Computed values

- amorphous InGaZnO4 cooled from the melt at 270 K/ps, O atom (bonded to 1 In, 1 Ga and 1 Zn; to 2 In, 1 Ga and 1 Zn without the defect; 2.36 Å from the defect) at an O vacancy holding two H (charge +2; as one H on metal and a hydroxyl; the missing O was bonded to 2 Ga and 1 Zn; nearest metals Ga at 1.8 Å, Zn at 1.9 Å, Ga at 2.4 Å, In at 2.8 Å and Zn at 3.6 Å): LAK on r2SCAN geometries (remark: such values missed their lab check; a learned potential made the glass; includes a lasting rearrangement of the glass) ¹⁷O quadrupolar coupling constant C_Q 3.79 MHz
- RuOF4* + Zn* -> RuOF3* + ZnF* on Ru (0001): harmonic transition-state theory on rev-vdW-DF2 (remark: this method missed its lab check on barriers; the saddle is only one stage's, and another may be higher; DFT didn't follow the whole path) base-10 logarithm of the per-site forward rate constant in s⁻¹ at 200 °C and unit coverages 12.8, base-10 logarithm of the per-site forward rate constant in s⁻¹ at 300 °C and unit coverages 12.8, base-10 logarithm of the per-site forward rate constant in s⁻¹ at 400 °C and unit coverages 12.7, log10 of the reverse reaction rate per site in s⁻¹ at unit coverages and 300 °C 6.5
- La3Ta2N6 (#139), at the r2SCAN equilibrium geometry: hybrid DFT (HSE06) ballistic conductance per unit area across the (001) plane 0.0150 ×10¹⁵ S/m², ballistic conductance per unit area across the (100) plane 0.227 ×10¹⁵ S/m², ballistic conductance per unit area across the (110) plane 0.243 ×10¹⁵ S/m², ballistic conductance per unit area across the (101) plane 0.223 ×10¹⁵ S/m², ballistic conductance per unit area across the (111) plane 0.241 ×10¹⁵ S/m²
- amorphous In-Ga oxide (In:Ga = 3:1), O atom (bonded to 4 In at 2.12 to 2.39 Å), defect-free, quenched sample 2: r2SCAN with semicore states (remark: such values missed their lab check; a learned potential made the glass) ¹⁷O quadrupolar coupling constant C_Q 3.26 MHz